A neutral Ir vacancy in NbIrCo4 [F-43m] (24-atom cell, from the pure elements) was studied in HSE06 (remark: doubtful: it includes the strain energy of another functional's geometry), where its E_f equals 2.8 eV.
A neutral O vacancy (next to 2 Cd, 1 Mg and 1 Zn) in Mg2CdZnO4 [Cm] (32-atom cell, from the pure elements) was studied in LDA (remark: doubtful: it includes the strain energy of another functional's geometry), where its E_f equals 3.2 eV.
A neutral Sn vacancy in SnSi2Ge3 [Cc] (36-atom cell, from the pure elements) was studied in r2SCAN (remark: doubtful), where its E_f equals 2.8 eV.
A neutral H interstitial in YPt9Ga2 [P4/mmm] (24-atom cell, from the pure elements) was studied in SevenNet-l3i5 (machine-learned potential), where its E_f equals 0.4 eV.
A neutral Mo-site vacancy (V_Mo) in Ti-Mo-Al compound TiMoAl4 [I-4m2, No. 119] (48-atom cell, from the pure elements) was studied in SG4 (remark: doubtful: it includes the strain energy of another functional's geometry), where its E_f equals 0.5 eV.
A neutral Y-site vacancy (V_Y) in YScAl2N4 (yttrium scandium aluminum nitride) [P2/m, No. 10] (32-atom cell, from the pure elements) was studied in vdW-DF2 (remark: doubtful: it includes the strain energy of another functional's geometry), where its E_f equals 6.1 eV.
A neutral Ru-site vacancy (V_Ru) in Ba2RuN2 (barium ruthenium nitride) [I4/mmm, No. 139] (25-atom cell, from the pure elements) was studied in r2SCAN, where its E_f equals 1.8 eV.
A neutral Mg antisite on the Zn site (Mg_Zn) in Mg2ZnSb2 (magnesium zinc antimonide) [P3m1, No. 156] (45-atom cell, from the pure elements) was studied in HSE06 (remark: doubtful: it includes the strain energy of another functional's geometry), where its E_f equals -0.6 eV.
A neutral Nb antisite on the Ti site (Nb_Ti) in TiTaNb2N4 (titanium tantalum niobium nitride) [P4mm, No. 99] (32-atom cell, from the pure elements) was studied in PET-MAD-S 1.6 (machine-learned potential), where its E_f equals 1.3 eV.
Within r2SCAN, a neutral P-site vacancy (V_P) (site 1 of 2) in ordered InP0.4Sb0.6 [Cm, No. 8] (40-atom cell, from the pure elements) (remark: doubtful) is found to have an E_f of 2.1 eV.
Within r2SCAN, a neutral Ba vacancy (site 1 of 3) in Ba3LaTi4O12 [P4/mmm] (40-atom cell, from the pure elements) (remark: doubtful: it includes the strain energy of another functional's geometry) is found to have an E_f of 3.9 eV.
A neutral Te-site vacancy (V_Te) in PtSeTe [P3m1, No. 156] (27-atom cell, from the pure elements) was studied in r2SCAN+rVV10, where its E_f equals 2.3 eV.